Simulation summary

## FeBiTe [#14], on the lattice of FeSbTe
AM05 results
remark: doubtful: the gap is so narrow that the bands may be inverted
effective mass of electrons: 0.74 m_0

## Cu3TaS3Te [#160], +2% uniaxial strain along [1-100], other dimensions held
DFT-PBEsol results
effective mass of electrons: 1.15 m_0

## C7H8N4S [#4], at 2 GPa
GLLB-SC results
remark: doubtful
effective mass of electrons: 7.92 m_0

## Pb2SnZnS4 [#6], at 2 GPa
DFT-HSE06 results
effective mass of electrons: 0.47 m_0

## MgZn5S4Se2 [#156], at 3 GPa
DFT-PBEsol results
effective mass of electrons: 0.17 m_0

## KLiNb2S6 [R3], +1% biaxial strain in the (10-10) plane
GLLB-SC results
remark: doubtful
effective mass of electrons: 1.32 m_0

## InSiO3 [P-31m], -3% uniaxial strain along [1-100]
DFT-HSE06 results
effective mass of electrons: 0.35 m_0

## C4H12CuN2O4 [#14], at 2 GPa
rVV10 results
remark: doubtful: two programs disagree under rVV10
effective mass of electrons: 4.12 m_0

## RbKZrCl6 [#82]
LAK results
remark: doubtful
effective mass of electrons: 2.41 m_0

## B-ditantalum pentoxide
GLLB-SC results
effective mass of electrons: 2.52 m_0

## CuAgSc2S3Te [Cm], on the lattice of CuAgAl2S3Te
DFT-r2SCAN results
effective mass of electrons: 0.68 m_0

## monoclinic zirconium(IV) oxide [#14], -4.5% uniaxial strain along [001]
DFT-r2SCAN results
remark: doubtful
effective mass of electrons: 1.63 m_0

## C10H10O4S2 [#2], at 6 GPa
HSE06+D3 results
effective mass of electrons: 1.20 m_0

## Pb3CdTe4 [#166], +2.4% biaxial strain in the (0001) plane, other dimensions held
DFT-r2SCAN results
effective mass of electrons: 0.16 m_0

## Cs3AuGe4 [Pmmn]
DFT (LDA) results
effective mass of electrons: 0.72 m_0

## montroydite (mercury monoxide), -2.4% uniaxial strain along [010]
MS1 results
effective mass of electrons: 1.17 m_0

## indium trichloride, isolated sheet
DFT-r2SCAN results
effective mass of electrons: 0.84 m_0

## Sc4Sb2Se9 [#8]
DFT (LDA) results
remark: doubtful
effective mass of electrons: 0.86 m_0

## Sn2PtS6 [C2/m]
optPBE-vdW results
effective mass of electrons: 0.48 m_0

## C7H4F2Se [P21/m]
rVV10 results
remark: doubtful
effective mass of electrons: 1.51 m_0

## HfSn2SSe5 [#156], -0.75% uniaxial strain along [1-100]
vdW-DF results
remark: doubtful: the differences between the cells may be largely numerical noise or rounding
effective mass of electrons: 0.41 m_0

## GaAl4BP6 [P3m1]
DFT-r2SCAN results
effective mass of electrons: 0.22 m_0

## LuBiO4 [#88]
r2SCAN+D3(BJ) results
effective mass of electrons: 0.30 m_0

## AlAsSiS [P3m1], +0.5% biaxial strain in the (0001) plane
r2SCAN+D3(BJ) results
effective mass of electrons: 0.53 m_0

## Rb2AgCoCl6 [P-3m1]
DFT (LDA) results
effective mass of electrons: 1.35 m_0

## thiourea (thiocarbamide) [#62], at 8 GPa
SG4 results
effective mass of electrons: 1.13 m_0

## GaAl2BN4 [#44]
mTASK results
effective mass of electrons: 0.30 m_0

## HfTeSe4 [#12]
r2SCAN+D3(BJ) results
effective mass of electrons: 0.15 m_0

## La2MoO6 [I-42m]
WC results
remark: doubtful
effective mass of electrons: 2.13 m_0

## Na2SrSe2 [#164], +2% biaxial strain in the (11-20) plane, other dimensions held
DFT-HSE06 results
effective mass of electrons: 0.24 m_0

## Na2LiWO3Br3 [#146]
HLE16 results
effective mass of electrons: 3.40 m_0

## InGeO3 [#162]
DFT-r2SCAN results
effective mass of electrons: 0.25 m_0